Calculated properties

DFT (r2SCAN) gives RuBi2AgO8 (Cmmm) (remark: without LO-TO splitting) a highest phonon wavenumber at q = 0 (without LO–TO splitting) of 647 cm⁻¹.

r²SCAN+rVV10 predicts that Li2Sn(OH)6·2H2O (P21/c) (remark: without LO-TO splitting) has a highest phonon wavenumber at q = 0 (without LO–TO splitting) of 3543 cm⁻¹.

DFT (r2SCAN) predicts that cubic lanthanum trihydride (remark: has imaginary modes; without LO-TO splitting) has a highest phonon wavenumber at q = 0 (without LO–TO splitting) of 964 cm⁻¹.

r²SCAN+rVV10 gives BiYS3 (P21/m) (remark: without LO-TO splitting) a highest phonon wavenumber at q = 0 (without LO–TO splitting) of 291 cm⁻¹.